Simulation summary

At the r2SCAN+rVV10 level, a Re-on-Nb substitution in Nb3Ir [Pm-3n] (site fraction 1/24) shows an electronic density of states near the Fermi level (within about 0.4 eV) of 0.717 states/eV per atom.
According to GGA-PBEsol, a Ga-on-Cd substitution in Y2CdGe2 [P4/mbm] (site fraction 1/6) has an a-axis lattice constant of 7.181 angstrom, a unit-cell edge length c of 4.161 angstrom, an average distance from the dopant site to its 4 nearest neighbors of 2.829 angstrom and a change in cell volume per atom of -0.731 %.
At the GGA-PBEsol level, a (110) slab of gallium vanadate (GaVO4) [Cmcm] (4.6 Å thick layer) shows a specific surface energy of 0.7 J m-2.
According to HSE, a neutral Zn antisite on the Mg site (next to 8 Mg and 4 Zn) in Mg5ZnIn2 [C2/m] (32 atoms per supercell, pure elements as reference) (remark: doubtful: it includes the strain energy of another functional's geometry) has an E_form of -0.1 eV.